DFT results

Calculations on CdAsP (I212121) with r2SCAN with the gap of HSE06, with independent particles yield an extinction coefficient κ of the film at a wavelength of 193 nm of 2.34 and a Re(ñ) of the film at 193 nm of 1.56.

Calculations on the (102) surface of Na5AsS4Br2 (Amm2) with r2SCAN+rVV10 yield a surface energy γ of 0.38 J/m^2.